DFT results

TiMoS₄ (titanium molybdenum sulfide) (P-6m2, no. 187) by PBE+rVV10L (remark: doubtful) → density of states N(E) averaged over approximately EF ± 0.2 eV 0.210 states/eV per atom
intermetallic CrNi₆Al (P4/mmm, no. 123) by revPBE → density of states N(E) averaged over approximately EF ± 0.2 eV 1.169 states/eV per atom, spin polarization around the Fermi energy 62.96 %, highest spin moment of any atom 1.689 μB
GeInSbTe₄ (R3m, no. 160), on the lattice of GeBiSbTe4 by r2SCAN (remark: doubtful) → density of states N(E) averaged over approximately EF ± 0.2 eV 0.587 states/eV per atom
GeSi₃C₆ (R3m, no. 160) by r²SCAN+rVV10 → density of states N(E) averaged over approximately EF ± 0.2 eV 0.157 states/eV per atom
S (Pbam, no. 55) by PBE → density of states N(E) averaged over approximately EF ± 0.2 eV 0.424 states/eV per atom, average Fermi velocity 8.150 10⁵ m/s
TlGaTe₂ (thallium gallium telluride) (R-3m, no. 166) by RPBE → density of states N(E) averaged over approximately EF ± 0.2 eV 0.303 states/eV per atom
intermetallic CuNi₃Zn₄ (I4/mmm, no. 139), -0.8% biaxial strain in the (001) plane by PBEsol → density of states N(E) averaged over approximately EF ± 0.2 eV 0.340 states/eV per atom, E(ε) − E(0) 0.586 meV atom⁻¹, average in-plane stress (tensile positive) -1.066 GPa
LaPtNiSi₂ (lanthanum platinum nickel silicide) (I4mm, no. 107) by PBEsol → density of states N(E) averaged over approximately EF ± 0.2 eV 0.439 states/eV per atom
SrTiI₂ (strontium titanium iodide) (P-3m1, no. 164), on the lattice of SrZrI2 by PBEsol → density of states N(E) averaged over approximately EF ± 0.2 eV 0.854 states/eV per atom, average Fermi velocity 2.372 10⁵ m/s, spin polarization around the Fermi energy 0.70 %, highest spin moment of any atom 0.285 μB
HfNb₃N₄ (hafnium niobium nitride) (Pm-3m, no. 221) by r²SCAN+SOC → density of states N(E) averaged over approximately EF ± 0.2 eV 0.443 states/eV per atom
MoPBr (P-6m2, no. 187), at 1.5 GPa by PBE+D3(BJ) → density of states N(E) averaged over approximately EF ± 0.2 eV 0.854 states/eV per atom
Pt (Fm-3m) by revPBE → density of states N(E) averaged over approximately EF ± 0.2 eV 1.847 states/eV per atom, average Fermi velocity 4.201 10⁵ m/s
Si5C (I-4m2), +2% uniaxial strain along [001] by GFN1-xTB (tight binding) → density of states N(E) averaged over approximately EF ± 0.2 eV 0.076 states/eV per atom, E(ε) − E(0) 2.544 meV atom⁻¹, uniaxial stress σ (positive in tension) 2.290 GPa
intermetallic LiPt₂Sn (P6₃/mmc, no. 194), -0.75% biaxial strain in the (0001) plane by SCAN (remark: doubtful) → density of states N(E) averaged over approximately EF ± 0.2 eV 0.366 states/eV per atom
ZnCdO₂ (zinc cadmium oxide) (P4/mmm, no. 123) by LDA (VWN) (remark: doubtful) → density of states N(E) averaged over approximately EF ± 0.2 eV 0.043 states/eV per atom
NbZr₂O₆ (niobium zirconium oxide) (I4/mmm, no. 139), +3.6% biaxial strain in the (110) plane by PBEsol → density of states N(E) averaged over approximately EF ± 0.2 eV 0.547 states/eV per atom, E(ε) − E(0) 46.83 meV atom⁻¹, average in-plane stress (tensile positive) 18.93 GPa
Ag2CuSn (Pmm2) by PBEsol → density of states N(E) averaged over approximately EF ± 0.2 eV 0.270 states/eV per atom
Li (P63/mmc) by LDA → density of states N(E) averaged over approximately EF ± 0.2 eV 0.488 states/eV per atom, average Fermi velocity 7.471 10⁵ m/s
Ta₂Nb₂AsP₃ (Pmm2, no. 25), +2.4% uniaxial strain along [100] by optB86b-vdW (remark: doubtful: the k-mesh, or the interpolation on it, may be too coarse) → density of states N(E) averaged over approximately EF ± 0.2 eV 0.122 states/eV per atom
hexagonal Ag2O (P-3m1), +3% biaxial strain in the (0001) plane by LAK → density of states N(E) averaged over approximately EF ± 0.2 eV 0.543 states/eV per atom, average Fermi velocity 3.260 10⁵ m/s, E(ε) − E(0) 4.032 meV atom⁻¹, average in-plane stress (tensile positive) 1.129 GPa
SiPb (P6₃mc, no. 186), at 2 GPa by MS2 → density of states N(E) averaged over approximately EF ± 0.2 eV 0.031 states/eV per atom
rock-salt VN (Fm-3m, no. 225) by PBE → density of states N(E) averaged over approximately EF ± 0.2 eV 0.832 states/eV per atom, average Fermi velocity 4.354 10⁵ m/s
TaC (tantalum carbide) (P6₃/mmc, no. 194), started as NiAs type by PBE → density of states N(E) averaged over approximately EF ± 0.2 eV 0.418 states/eV per atom, average Fermi velocity 4.705 10⁵ m/s, relative total energy (P-62m phase taken as zero) -150.7 meV atom⁻¹
intermetallic AgIn₂ (R3m, no. 160), at 0.5 GPa by LDA → density of states N(E) averaged over approximately EF ± 0.2 eV 0.359 states/eV per atom
bcc W by r²SCAN+rVV10 → density of states N(E) averaged over approximately EF ± 0.2 eV 0.386 states/eV per atom, average Fermi velocity 8.567 10⁵ m/s, VRH shear modulus G 162.4 GPa, Young's modulus (Voigt–Reuss–Hill average) 417.7 GPa, elastic stiffness coefficient c11 555.8 GPa, elastic stiffness coefficient c12 209.5 GPa [lab value: shear modulus 160.6 GPa (293 K), Young's modulus 407 GPa (wire), C11 501 GPa (bcc), C12 205 GPa (bcc)]
intermetallic Sr₃Hg₂ (P4/mbm, no. 127) by r2SCAN (remark: doubtful) → density of states N(E) averaged over approximately EF ± 0.2 eV 0.898 states/eV per atom
CoNi₂Si₆ (cobalt nickel silicide) (Immm, no. 71) by PBEsol → density of states N(E) averaged over approximately EF ± 0.2 eV 0.135 states/eV per atom
LaAl₂Ge₂ (lanthanum aluminum germanide) (P-3m1, no. 164), +1.5% biaxial strain in the (0001) plane by r2SCAN → density of states N(E) averaged over approximately EF ± 0.2 eV 0.334 states/eV per atom, E(ε) − E(0) 3.741 meV atom⁻¹, average in-plane stress (tensile positive) 1.653 GPa
L12 MnPt₃ by r2SCAN → density of states N(E) averaged over approximately EF ± 0.2 eV 0.675 states/eV per atom, average Fermi velocity 4.937 10⁵ m/s, spin polarization around the Fermi energy 23.04 %, highest spin moment of any atom 4.003 μB [lab value: ordered moment 3.6 μB (for Mn)]
HfSSe (P-6m2, no. 187), at 1 GPa by PBE+D3(BJ) (remark: doubtful) → density of states N(E) averaged over approximately EF ± 0.2 eV 0.172 states/eV per atom
Pb₃Ge₂Sn (P3m1, no. 156) by PW91 → density of states N(E) averaged over approximately EF ± 0.2 eV 0.204 states/eV per atom
simple cubic Sn by RPBE → density of states N(E) averaged over approximately EF ± 0.2 eV 0.611 states/eV per atom, average Fermi velocity 12.87 10⁵ m/s